Calculations on a Mg interstitial defect in monoclinic hafnium(IV) oxide with r2SCAN meta-GGA (remark: a lower state may be missing) yield a number of unpaired electrons (q = +2) of 0.0 and a number of unpaired electrons (q = +1) of 1.

With HSE06 on r2SCAN geometries, we obtain for a Zn atom (bonded to 4 O at 1.97 to 2.04 Å) in low-density amorphous InGaZnO4 (4.75 g/cm³) (defect-free, quenched sample 4) (remark: such values missed their lab check; a learned potential made the glass) a C_Q (e²qQ/h) of ⁶⁷Zn of 12.0 MHz.